Calculated properties

Crystal  Case  Theory  Result
gas-phase silylation reaction VCl4 + Si2H6 → V(SiH3)Cl3 + SiH3Cl  -  ωB97X-D3(BJ)  d(V-Cl) for the reacting bond of reactant 1 2.12 Å; Mayer bond order of the first reactant's reacting vanadium–chlorine bond 1.20; Hirshfeld atomic charge on vanadium in reactant 1 0.34 e; silicon-silicon internuclear separation in the reacting bond of the second reactant 2.33 Å; Si-Si Mayer bond order (reacting bond, second reactant) 0.95; Hirshfeld charge of the reacting Si atom in the second reactant 0.2 e
pre-reaction complex of the gas-phase protonolysis VOCl3 + (CH3)2NNH2 → VO(CH3N(CH3)NH)Cl2 + HCl  calculated as a singlet  ωB97X-D3(BJ)  r_V–Cl (bond cleaved in the reaction) 2.21 Å; bond order (Mayer) of the V–Cl bond broken on going from reactants to products 0.97; r_H–N (bond cleaved in the reaction) 1.02 Å; bond order (Mayer) of the H–N bond broken on going from reactants to products 0.97; V-N internuclear distance for the bond formed in going from reactants to products 2.27 Å; Mayer bond order for the vanadium–nitrogen bond established in the course of the reaction 0.51